DFT results

Compound & Symmetry & Case & Theory & Remark & Result \\
\hline
orthorhombic KBi$_{2}$CuS$_{4}$ & #36 & self-trapped hole (STH) & r2SCAN & - & self-trapping energy 0.08 eV; E$_{t}$ − E$_{v}$ 0.33 eV; strain energy of the distorted lattice 0.25 eV \\
monoclinic Ca$_{2}$ScSbO$_{6}$ & #14 & small electron polaron & r2SCAN & - & self-trapping energy 0.60 eV; level depth from the CBM (E$_{CBM}$ − E) 1.94 eV; strain energy of the distorted lattice 1.34 eV; activation energy for hopping 0.47 eV \\
tetragonal AgCd$_{2}$GaSe$_{4}$ & #121 & self-trapped hole (STH) & r²SCAN+rVV10 & no self-trapped carrier was found & self-trapping energy 0.00 eV \\
cubic CaTe$_{2}$ & #205 & self-trapped hole (STH) & r²SCAN+rVV10 & - & self-trapping energy 0.04 eV; E$_{t}$ − E$_{v}$ 0.32 eV; strain energy of the distorted lattice 0.28 eV; activation energy for hopping 0.03 eV \\